Calculated properties

At the a mean-field microkinetic model on optB88-vdW//rev-vdW-DF2 (worse than guessing on published processes) level, thermal ALD of Rh on Rh(111) from Rh(EtCp)(chd), then O3 (doses: 10 Pa for 2 s then 100 Pa for 10 s, with 5 s purges, chd: 1,3-cyclohexadiene) (remark: this model missed its lab check; the model has no sink for the precursor's carbon, so any that stays limits growth; no growth of Rh, with solid RhO2 favoured; that may be false, as this functional puts deposition too far uphill) shows a net Rh GPC at 100 °C of 0.00 atoms/nm².